Task: estimate the harmonic transition-state theory on r2SCAN+rVV10//rev-vdW-DF2 result for splitting of surface-bound Zn(C2H5)(acac) into Zn(C2H5)* and acac* at Pt(111) (acac: acetylacetonate) (remark: the same calculation in rev-vdW-DF2 missed its lab check on barriers; a bond is so stretched that an adsorbate may be little more than its pieces; a pose with a barely broken bond is lower).
Answer: log10 of the rate constant of the forward reaction in s⁻¹ at 200 °C 4.8, log10 of the rate constant of the forward reaction in s⁻¹ at 300 °C 6.6 and log10 of the rate constant of the forward reaction in s⁻¹ at 400 °C 7.8

Q: What does RPBE//rev-vdW-DF2 give for the reaction AlH(CH3)* → Al(CH3)* + H* on Al-terminated D023-ZrAl3(110) (remark: this method puts whole depositions too far uphill)?
A: The reaction energy with each species adsorbed separately is 0.04 eV.

Q: What does rev-vdW-DF2 give for a single C adatom on bare NiAl(110) (remark: the same calculation in r2SCAN+rVV10 missed its lab check on barriers)?
A: The surface migration energy by the hopping mechanism, easiest direction is 1.719 eV.

Q: What does PBE0-D3(BJ)//ωB97X-D3(BJ) give for the gas-phase dissociative electron attachment e⁻ + P(NEt2)2(OH) → P(NEt2)2⁻ + OH (remark: not checked against measurements)?
A: The 0 K thermochemical limit for the reaction is 3.48 eV.

Q: What does rev-vdW-DF2//r2SCAN+rVV10 give for NO adsorbed on Si0.5Ge0.5(100) with OH on the Si and H on the Ge of each dimer, on alternate sides of the row (coverage 0.82 per nm², reacted: its N on 1 Ge and 1 Si, inserted into a surface bond, and in the surface 1 Ge-Si bond opened) (remark: not checked against measurements; one random arrangement of the alloy; other products may be lower)?
A: The ΔE_ads, reactive, from the gas phase (exothermic < 0) is -1.44 eV.

Task: estimate the RPBE//rev-vdW-DF2 result for AlCl3 adsorbed on Al/Co-terminated CoAl(110) precovered with 6.6 Cl per nm² (0.91 nm² cell) (remark: the same calculation in rev-vdW-DF2 missed its lab check on clean surfaces; the layer rearranges into a higher form than its reference, and a lower one may exist; an adsorbed state may be short-lived; it may split as it lands).
Answer: E_ads − E_ads(clean surface), positive if weaker 1.48 eV

Task: estimate the DFT-PBEsol result for Pt_3 adsorbed on pristine rutile TiO2(110) (unreacted with the surface) (remark: the same calculation in r2SCAN+rVV10 missed its lab check; depends on the slab's thickness).
Answer: relative energy of the upright or heaped isomer with respect to the flat-lying isomer -0.13 eV

Q: What does DFT-r2SCAN give for the complex formed by C replacing O and N replacing O in β-Ga2O3 (space group No. 12) (charge +1, at a 3-fold site of O, C1 symmetry, atom: the defect's C, with 1 N and 2 Ga as neighbours)?
A: The largest eigenvalue of the on-site force-constant matrix (all other atoms held fixed) is 56.2 eV/Å², the on-site force constant along the intermediate principal axis (all other atoms fixed) is 25.4 eV/Å² and the smallest eigenvalue of the on-site force-constant matrix with all other atoms held fixed is 9.98 eV/Å².

Task: estimate the rev-vdW-DF2 result for surface-bound atomic oxygen on copper (100) (the most weakly bound atom of an adsorbed layer of 5.1 O atoms/nm² (3 per cell), with the others left on the surface, most stable site).
Answer: O vibrational frequency (lowest of three modes, frozen lattice) 292 cm⁻¹, second lowest of the three O normal-mode frequencies in a rigid host 299 cm⁻¹ and vibrational wavenumber of O in the frozen host (highest of its three modes) 509 cm⁻¹

Task: estimate the HSE06-D3(BJ)//r2SCAN+rVV10 result for the reaction Al* + F* + SiI4(g) → AlI* + SiFI3(g) at a top Al atom (originally bonded to 3 F and 3 O) on fluorinated α-Al2O3(0001), θ(F) = 10.2 nm⁻² (in a rebuilt form of the surface, 1.37 nm² cell) (remark: not checked against measurements; the surface has many rebuilt forms, and lower ones may exist).
Answer: reaction energy of the ligand's uptake -0.67 eV

Task: estimate the DFT-PBEsol result for the band of the bend of OH bonded to two Hf (the 3rd highest in wavenumber of 3 such; one mode per cell) at the reacting site after the step O-H* + HfCl4 → O-HfCl3* + HCl on hydroxyl-terminated monoclinic HfO2(-111) with 2.3 terminal and 2.3 bridged OH per nm² (1.3 nm² cell) (remark: not checked against measurements; the product may have lower forms).
Answer: IIR per cell (E ⊥ surface) 67 km/mol

Task: estimate the binary-encounter-Bethe (BEB) theory on G0W0 levels//ωB97X-D3(BJ) result for gaseous HfCp(NMe2)2 (name: (cyclopentadienyl)bis(dimethylamido)hafnium) (remark: not checked against measurements).
Answer: electron-impact TICS at 8 eV 0.836 Å², electron-impact TICS at 10 eV 2.45 Å², electron-impact TICS at 12 eV 4.46 Å², electron-impact TICS at 15 eV 8.27 Å², electron-impact TICS at 20 eV 15.9 Å² and electron-impact TICS at 30 eV 26.5 Å²

Q: What does PBEsol + harmonic transition-state theory on rescaled r2SCAN geometries and vibrations give for diffusion of interstitial Ar in IrO2 (space group No. 136) (in the fastest direction, along [001], under 1 bar of Ar, as if the solution stayed dilute and no compound formed) (remark: not checked against measurements; the small cell strains the saddle, raising its energy)?
A: The log₁₀ of the permeability Φ (atoms m⁻¹ s⁻¹) at 100 °C is -105.8, the log₁₀ of the permeability Φ (atoms m⁻¹ s⁻¹) at 400 °C is -52.0 and the log₁₀ of the permeability Φ (atoms m⁻¹ s⁻¹) at 800 °C is -27.1.

Q: What does DFT-HSE06 give for Si on B's site next to interstitial H in h-BN (space group P63/mmc) (at the measured lattice, charge +1, spin 1/2, about Cs symmetry, nucleus: B with 3 N at 1.44 to 1.45 Å, 3.19 Å from the atom with the most spin, mean of 2 alike) (remark: this charge is never the stable one)?
A: The ¹¹B nuclear quadrupole coupling eQV_zz/h is 3.70 MHz, the asymmetry parameter of the electric-field-gradient (EFG) tensor is 0.06, the atomic spin population (Voronoi partitioning) is 0.005 electrons and the p-projected spin magnetization within the atom's PAW sphere is 0.001 electrons.

Q: What does DFT-HSE06 give for La replacing B in zinc-blende BP (charge +1, 1 unpaired electron, La relaxed off the site) (remark: rough, as its electronic state depends on the k-points)?
A: The interatomic distance between La and the closest of the boron atoms neighboring it or its unrelaxed position is 2.68 Å, the La–B stretching force constant for the nearest B among the neighbors of La and of its initial site is 4.0 eV/Å², the d(La–B) for the 2nd closest B neighboring La or its starting site is 2.72 Å, the longitudinal force constant between La and the 2nd nearest of the B atoms neighboring it or its starting site is 3.5 eV/Å², the interatomic distance between La and the 4th nearest of the phosphorus atoms neighboring it or its starting position is 2.75 Å and the longitudinal spring constant between lanthanum and its 4th nearest phosphorus atom among the neighbors of its relaxed and initial positions is 8.4 eV/Å².

Q: What does PBEsol on rescaled r2SCAN geometries give for decohesion at a (100) layer of interstitial hydrogen atoms in Ir (space group No. 225) (27.08 H per nm² or 2 per primitive cell of the plane, neutral cell, cut between atomic planes 1.92 Å apart) (remark: the guests by themselves already part the crystal)?
A: The change in relaxed work of separation per H atom (bulk-to-surface segregation energy, negative if embrittling) is -1.51 eV and the relaxed (W_sep − W_sep,pure)/W_sep,pure is -98.7 %.

Q: What does r2SCAN with half a core hole give for an O atom (of a hydroxyl; neighbours Zn at 1.99 Å (which has 4 O), In at 2.17 Å (6 O), Ga at 2.27 Å (5 O); H at 0.982 Å; 0.98 Å from the defect) at interstitial H (charge +1; as a hydroxyl; nearest metals Zn at 2.3 Å, Ga at 2.6 Å, Ga at 2.7 Å, In at 2.9 Å and Zn at 2.9 Å) in non-crystalline In–Ga–Zn oxide with [In]:[Ga]:[Zn] = 1:1:4 (remark: such values missed their lab check; a learned potential made the glass)?
A: The shift in the O K-edge absorption threshold with respect to the same atom without the defect is 1.66 eV and the O K-edge XAS spectral centroid relative to that of the same atom in the absence of the defect is 1.41 eV.

Task: estimate the HSE06 on r2SCAN geometries result for a Ga atom (bonded to 5 O; 3.33 Å from the defect) at an O vacancy (charge +2; the missing O was bonded to 2 In and 1 Ga; nearest metals In at 2.1 Å, Ga at 2.2 Å, In at 2.5 Å, In at 2.9 Å and In at 3.1 Å) in amorphous In-Ga oxide (In:Ga = 1:2) (remark: such values missed their lab check; a learned potential made the glass; includes a lasting rearrangement of the glass).
Answer: C_Q(⁷¹Ga) 23.0 MHz

Task: estimate the ωB97M-V/SMD//B3LYP-D4 result for TS3 for water cleavage of the Si–N bond in SiF3–N(SiH3)2, a silicon nitride cluster model, in aqueous solution (2 further explicit waters, in pure water, associative path; at this point: Si-O breaks and H transfer).
Answer: Wiberg bond index (WBI) for the Si-N bond to the departing group 0.70, IAO-derived charge of the silicon center 1.96 e and partial charge on the leaving nitrogen from intrinsic atomic orbital analysis -1.35 e

Task: estimate the DFT-HSE06 result for P on Si's site with added H near the interface of pseudomorphic Si0.5Ge0.5 on Si(001) (3.4 Å into the Si from interface 1) (remark: one site in one model; one charge is only metastable; the passivant doesn't stay bonded at the defect; its depth differs with its charge; this method missed its lab check).
Answer: Et − Ev (+2/0), Si0.5Ge0.5 -0.18 eV and Et − Ev (+1/0), Si0.5Ge0.5 -0.31 eV

Task: estimate the r2SCAN+rVV10 on r2SCAN geometries result for an excess Co atom in non-crystalline Ge2As3Se5 (mean over cells' lowest sites) (remark: not checked against measurements; a learned potential made the glass; the guest binds to a flaw of the glass in some cells; charge or spin leaves the guest in some cells; inside a band).
Answer: (+3/+2) thermodynamic transition level above the valence band edge -0.52 eV

Q: What does HSE06+D3(BJ) give for interstitial oxygen near the interface between amorphous Al2O3 and monolayer MoS2 (0.4 Å into the monolayer MoS2 from interface 1, bonded to 1 S at charge 0, bonded to 2 Al + 1 H at charge -2) (remark: one site in one model; one charge is only metastable; includes a wider rearrangement of the stack; the defect moves or rebonds away from this site; not converged with the cell's size; its depth differs with its charge; this method missed its lab check)?
A: The CTL (0/-1) referenced to the VBM of single-layer MoS2 is 3.30 eV, the (0/-1) charge transition level relative to the monolayer MoS2 CBM, measured downward is -1.18 eV, the trap energy ET − EV for the 0/-1 transition, with respect to the a-Al2O3 valence band is 3.84 eV, the trap level (0/-1) below EC of a-Al2O3 is 1.60 eV, the CTL (0/-2) referenced to the VBM of single-layer MoS2 is 2.34 eV and the (0/-2) charge transition level relative to the monolayer MoS2 CBM, measured downward is -0.22 eV.

Q: What does DFT-HSE06 give for oxygen vacancy near the SiO2/Ge(001) interface (4.0 Å into the amorphous SiO2 from interface 2, at a site bonded to 2 Si) (remark: one site in one model)?
A: The total spin magnetic moment (q = 0) is 0.00 μ_B and the minimum Si–Si distance across the vacancy (q = 0) is 2.40 Å.

Task: estimate the DFT-r2SCAN result for S bound to the Si vacancy in TaSi2 (space group No. 180) (S next to 5 Ta and 7 Si).
Answer: shortest S-Ta interatomic distance 2.55 Å, shortest S-Si interatomic distance 2.66 Å and S–vacancy distance (vacancy on the nearest ideal Si site) 0.06 Å